| Crystal | Symmetry | Case | Theory | Remark | Result |
|---|---|---|---|---|---|
| TiNiGe2 | P4/nmm | - | PBEsol | - | mean atomic volume 14.2 Å³ per atom |
| Au₂GeO₃ | Cc, no. 9 | - | PBEsol+D3(BJ) | doubtful: it includes the strain energy of another functional's geometry | ΔEf -0.54 eV/atom |
| Au₃Ga₂Al | - | slab model of the (001) surface, thickness ≈ 10 Å, indexed as {001} in the underlying tetragonal cell, Pt substituted for the outermost Au | HSE06 | - | density of states N(E) averaged over approximately EF ± 0.2 eV 0.280 states/eV per atom |
| HgAlGaTe₂Se₂ | P1, no. 1 | - | SCAN | doubtful: it includes the strain energy of another functional's geometry | E_mix (ref. HgGa₂Te₂Se₂ and HgAl₂Te₂Se₂, both P1) 2.671 meV per atom |
| (112̄0)-oriented Ir₃Co₄ surface | R3̄m, no. 166 | t_film = 5.2 Å | r2SCAN | - | work function 4.77 eV |
| LiC2HO2 | P-1 | (010) surface, 9.4 Å film | PBEsol | - | valence band maximum below the vacuum level 6.31 eV |
| Mg₃CdHgSeTe₄ | P1, no. 1 | - | PBEsol+D3 | - | mean atomic volume 31.7 Å³ per atom |
| Zr2Ti2VN5 | R-3m | Hf substituting for Zr, 1 in 8 | PBEsol | doubtful: the cells may differ in a second way, such as a distortion that only some of them made, so their differences needn't come from the stated change | substitution energy -0.03 eV |
| (100)-oriented Rh₂Pt surface | Pnma, no. 62 | t_film = 10.8 Å | PET-OMat-S (machine-learned potential) | - | surface formation energy 2.23 J m⁻² |
| (110)-oriented TiNiAl₂ surface | P4/mmm, no. 123 | t_film = 8.0 Å | PBEsol | - | density of states N(E) averaged over approximately EF ± 0.2 eV 0.724 states/eV per atom |
| potassium cuprate(III) | Cmcm, no. 63 | (100) facet, t_film = 6.7 Å | PBEsol | doubtful: the gap is so narrow that the bands may be crossed or inverted | calculated band-gap energy 0.05 eV |
| CaIn₂SnTe₄ | P2/m, no. 10 | neutral tellurium self-interstitial, 32-atom supercell, referenced to the pure elements | PBEsol | - | formation energy E_f 1.47 eV |